- Ga diffusion along the coincidence-site-lattice interface between Ru(0001) and Ti-terminated TiN(111), surface cell ratio 16:13, misorientation 13.9°, ε1 = 0.3% and ε2 = 0.3% in TiN: DFT-PBEsol (remark: the same calculation in r2SCAN missed its lab check; an idealized interface) Ga–V pair migration energy along [2-1-10] (Ru sites) 2.26 eV, Ga–V pair migration energy along [01-10] (Ru sites) 2.26 eV